Simulation summary

We ran DFT-HSE06 on Mg-site Pd (Pd_Mg) in rocksaline MgMoN2 (1 in 8) (remark: doubtful: the run may have ended in a false, metastable or unconverged electronic or spin state) and found that its theoretical gap between filled and empty levels is 0.065 eV. We ran DFT (LDA) on Sn-site Al (Al_Sn) (site 2 of 4) in a sheet of HfSn4SSe9 (12.5% Al) and found that its theoretical gap between filled and empty levels is 0.000 eV. When Si substituting for P (site 1 of 2) in Al4P2AsSb (I-4) (1 in 8) is calculated with optB88-vdW, the theoretical gap between filled and empty levels is 0.000 eV. When In substituting for Cd in MgCdHg2Te4 (P-42m) (1 in 4) is calculated with DFT (LDA), the theoretical gap between filled and empty levels is 0.000 eV. When W-site Lu (Lu_W) in 2H-WSe2 (1 in 8) is calculated with rVV10, the theoretical gap between filled and empty levels is 0.000 eV. We ran HSE06+D3(BJ) on Se-site As (As_Se) (site 1 of 2) in monoclinic CuSe2Br (P21/c) (1 in 16) and found that its theoretical gap between filled and empty levels is 0.965 eV, its net spin moment of the cell is 1 μB and its largest spin moment on one atom is 0.282 μB. We ran DFT (LDA) on triclinic Ba2Sr2Ge2AsSe7 (P1) (far pair) and found that its theoretical gap between filled and empty levels is 0.176 eV. We ran DFT-r2SCAN on Ba-site Sr (Sr_Ba) (7-fold site) in monoclinic Ba2SnBi2 (Cc) (1 in 12) and found that its theoretical gap between filled and empty levels is 0.196 eV. We ran rVV10 on Bi-site Se (Se_Bi) in rhombohedral Bi2Te3 (25% Se) and found that its theoretical gap between filled and empty levels is 0.000 eV. We ran DFT-PBEsol on trigonal MgPb3Sn2Se6 (P3m1) and found that its theoretical gap between filled and empty levels is 0.000 eV. We ran DFT (LDA) on triclinic Ge23Se (P1) (middle pair) and found that its theoretical gap between filled and empty levels is 0.000 eV. We ran DFT-PBEsol on rhombohedral Y3In3TiS8 (R-3m) and found that its theoretical gap between filled and empty levels is 0.000 eV. We ran DFT (LDA) on orthorhombic InGa5As3Sb3 (Pmm2) and found that its theoretical gap between filled and empty levels is 0.032 eV. We ran DFT-r2SCAN on Sb-site As (As_Sb) (6-fold site) in rhombohedral Sb4Te3 (R-3m) (1 in 28) and found that its theoretical gap between filled and empty levels is 0.015 eV. We ran DFT-HSE06 on Ga7P3AsSb3 (P1) and found that its theoretical gap between filled and empty levels is 0.078 eV. When Bi substituting for Sn in CdGa2SnO6 (C2/c) (1 in 4) is calculated with DFT-HSE06, the theoretical gap between filled and empty levels is 0.822 eV, the net spin moment of the cell is 1 μB and the largest spin moment on one atom is 0.229 μB. We ran DFT (LDA) on a neutral Pt vacancy (V_Pt) (next to 3 S and 3 Se) in trigonal SnPt2SSe5 (P3m1) (36-atom cell) and found that its theoretical gap between filled and empty levels is 0.000 eV. We ran rVV10 on P substituting for Se (site 5 of 5) in Hf2ZrSn2Se10 (P-3m1) (1 in 30) and found that its theoretical gap between filled and empty levels is 0.000 eV. We ran SOGGA on a neutral Sn vacancy (site 1 of 2) in TiSn2Pt2Se10 (P3m1) (45-atom cell) and found that its theoretical gap between filled and empty levels is 0.000 eV. When Ta-site Sn (Sn_Ta) in M-YTaO4 (C2/c) (1 in 4) is calculated with DD-r2SCANH, the theoretical gap between filled and empty levels is 0.000 eV, the net spin moment of the cell is 1 μB and the largest spin moment on one atom is 0.330 μB. We ran DFT-HSE06 on tetragonal NpB6 (P4/mmm) and found that its theoretical gap between filled and empty levels is 0.000 eV. When a neutral Ru-on-Li antisite (Ru_Li) (8-fold site) in rhombohedral Li4RuH6 (R-3c) (44-atom cell) is calculated with DD-RSH-CAM, the theoretical gap between filled and empty levels is 2.634 eV, the net spin moment of the cell is 1 μB and the largest spin moment on one atom is 0.798 μB. When Se-site Sb (Sb_Se) in spinel MgIn2Se4 (12.5% Sb) is calculated with DFT-PBEsol, the theoretical gap between filled and empty levels is 0.000 eV. When layered LiNbO2 is calculated with GW (G0W0 from HSE06), the theoretical gap between filled and empty levels is 2.656 eV. We ran PBEsol+D3(BJ) on monoclinic In3Ga5As8 (Pm) and found that its theoretical gap between filled and empty levels is 0.041 eV. We ran vdW-DF-C09 on Si-site Re (Re_Si) in cubic BaSi2 (1 in 16) (remark: doubtful: the moment doesn't fit the electron count, so bands are partly filled on this k-mesh) and found that its theoretical gap between filled and empty levels is 0.000 eV. When Pb-site Bi (Bi_Pb) in hunchunite (Au2Pb) (12.5% Bi) is calculated with DFT-PBEsol, the theoretical gap between filled and empty levels is 0.000 eV. When O-site N (N_O) (site 2 of 3) in trigonal Pb3Hf2SnO9 (P3m1) (1 in 18) is calculated with DD-r2SCANH, the theoretical gap between filled and empty levels is 1.604 eV, the net spin moment of the cell is 1 μB and the largest spin moment on one atom is 0.717 μB. When a neutral Li interstitial defect (Li_i) in triclinic CoBiAsO5 (P-1) (32-atom cell) is calculated with B1WC, the theoretical gap between filled and empty levels is 1.070 eV, the net spin moment of the cell is 11 μB and the largest spin moment on one atom is 2.689 μB. When a neutral Li-on-Br antisite (Li_Br) in trigonal Li2PdBr6 (P-31m) (27-atom cell) is calculated with HSE06+D3(BJ), the theoretical gap between filled and empty levels is 1.206 eV. When monoclinic Ba2V3O9 (P21) is calculated with DFT-HSE06, the theoretical gap between filled and empty levels is 2.884 eV and the largest spin moment on one atom is 0.790 μB. We ran DFT-HSE06 on In-site Sn (Sn_In) in cubic Hf6In2S (Fm-3m) (1 in 8) and found that its theoretical gap between filled and empty levels is 0.000 eV.